SevenNet-0 (machine-learned potential) run on Sc-Ti-Mn compound ScTiMn4 [F-43m, No. 216] finished: shear modulus (Hill average) = 36.32 GPa, Young's modulus (Hill average) = 102.2 GPa, elastic constant C11 = 219.7 GPa, elastic constant C12 = 164.8 GPa, elastic constant C44 = 43.77 GPa, Poisson's ratio (Hill average) = 0.407
PET-MAD-S 1.6 (machine-learned potential) run on gold copper chloride AuCuCl6 [R-3, No. 148] finished: shear modulus (Hill average) = 14.93 GPa, Young's modulus (Hill average) = 38.13 GPa, elastic constant C11 = 41.65 GPa, elastic constant C12 = 9.71 GPa, elastic constant C13 = 25.92 GPa, elastic constant C33 = 74.46 GPa
MACE-MPA-0 (machine-learned potential) run on ordered Ta1.5Nb0.5Ni [Fmm2, No. 42] finished: shear modulus (Hill average) = 58.06 GPa, Young's modulus (Hill average) = 160.4 GPa, highest zone-centre vibration of the computed cell = 246.2 cm⁻¹, energy of mixing from Ta2Ni and Nb2Ni in the I4/mcm structure = -2.348 meV/atom, Poisson's ratio (Hill average) = 0.381, longitudinal speed of sound in a polycrystal = 4.793 km/s
DFT-LDA run on ordered Hg0.5Cd0.5S0.5Se0.5 [R3m, No. 160] finished: shear modulus (Hill average) = 16.27 GPa, Young's modulus (Hill average) = 44.78 GPa, elastic constant C11 = 88.46 GPa, elastic constant C12 = 49.52 GPa, elastic constant C13 = 43.21 GPa, elastic constant C33 = 92.74 GPa
PET-MAD-S 1.6 (machine-learned potential) run on Ga3BP4 [R3m, No. 160] finished: shear modulus (Hill average) = 62.17 GPa, Young's modulus (Hill average) = 152.9 GPa, elastic constant C11 = 177.4 GPa, elastic constant C12 = 54.43 GPa, elastic constant C13 = 41.61 GPa, elastic constant C33 = 218.9 GPa
GGA-PBEsol run on Rb2BiIO6 [Fm-3m, No. 225] finished: shear modulus (Hill average) = 62.49 GPa, Young's modulus (Hill average) = 157.9 GPa, elastic constant C11 = 221.3 GPa, elastic constant C12 = 56.38 GPa, elastic constant C44 = 51.85 GPa, Poisson's ratio (Hill average) = 0.264
EAM (force field) run on Ti-Ag-Al compound TiAgAl5 [P4/mmm, No. 123] finished: shear modulus (Hill average) = 25.96 GPa, Young's modulus (Hill average) = 70.72 GPa, elastic constant C11 = 107.8 GPa, elastic constant C12 = 71.42 GPa, elastic constant C13 = 74.96 GPa, elastic constant C33 = 112.5 GPa
MACE-MPA-0 (machine-learned potential) run on niobium zirconium tantalum nitride NbZrTa2N4 [Pmm2, No. 25] finished: shear modulus (Hill average) = 159.9 GPa, Young's modulus (Hill average) = 412.1 GPa, Poisson's ratio (Hill average) = 0.288, longitudinal speed of sound in a polycrystal = 6.902 km/s, transverse speed of sound in a polycrystal = 3.764 km/s, elastic Debye temperature = 560.8 K
MACE-MPA-0 (machine-learned potential) run on K3Na3O2S [Cm] finished: shear modulus (Hill average) = 9.14 GPa, Young's modulus (Hill average) = 23.70 GPa, highest zone-centre vibration of the computed cell = 331.3 cm⁻¹, energy of mixing from K6O2S and Na6O2S in the P-31m structure = -3.801 meV/atom, Poisson's ratio (Hill average) = 0.296, longitudinal speed of sound in a polycrystal = 4.136 km/s
GGA-PBEsol run on ordered AlP0.5As0.25Sb0.25 [R3m, No. 160] finished: shear modulus (Hill average) = 38.33 GPa, Young's modulus (Hill average) = 97.65 GPa, elastic constant C11 = 129.7 GPa, elastic constant C12 = 45.32 GPa, elastic constant C13 = 38.71 GPa
PET-OMat-S (machine-learned potential) run on Y2Zn2NiPtGe4 [C222, No. 21] finished: shear modulus (Hill average) = 39.82 GPa, Young's modulus (Hill average) = 105.5 GPa, highest zone-centre vibration of the computed cell = 267.9 cm⁻¹, energy of mixing from YZnNiGe2 and YZnPtGe2 in the I-4m2 structure = -4.979 meV/atom, Poisson's ratio (Hill average) = 0.325, longitudinal speed of sound in a polycrystal = 4.389 km/s
GGA-PBEsol run on niobium gallium fluoride NbGaF6 [R-3, No. 148] finished: shear modulus (Hill average) = 1.05 GPa, Young's modulus (Hill average) = 2.67 GPa, elastic constant C11 = 3.76 GPa, elastic constant C12 = -0.23 GPa, elastic constant C13 = 1.82 GPa
PET-OMat-S (machine-learned potential) run on Al2CS [P-4m2] finished: shear modulus (Hill average) = 67.00 GPa, Young's modulus (Hill average) = 167.5 GPa, elastic constant C11 = 239.9 GPa, elastic constant C12 = 20.93 GPa, elastic constant C13 = 75.02 GPa, elastic constant C33 = 183.0 GPa
GGA-PBEsol run on Sr2AuSb [Amm2] finished: shear modulus (Hill average) = 20.73 GPa, Young's modulus (Hill average) = 53.40 GPa, energy relative to the Fm-3m structure = 39.24 meV/atom, Poisson's ratio (Hill average) = 0.288, longitudinal speed of sound in a polycrystal = 3.232 km/s, transverse speed of sound in a polycrystal = 1.763 km/s
GGA-PBEsol run on Sr4CdHgAs4 [Cm] finished: shear modulus (Hill average) = 25.60 GPa, Young's modulus (Hill average) = 64.19 GPa, highest zone-centre vibration of the computed cell = 182.2 cm⁻¹, energy of mixing from Sr2CdAs2 and Sr2HgAs2 in the Cmc21 structure = 0.057 meV/atom, Poisson's ratio (Hill average) = 0.254, longitudinal speed of sound in a polycrystal = 3.679 km/s
GGA-PBEsol run on Ag2SnSTe2 [Cmc21, No. 36] finished: shear modulus (Hill average) = 12.95 GPa, Young's modulus (Hill average) = 35.67 GPa, highest zone-centre vibration of the computed cell = 272.6 cm⁻¹, Poisson's ratio (Hill average) = 0.377, longitudinal speed of sound in a polycrystal = 3.329 km/s, transverse speed of sound in a polycrystal = 1.480 km/s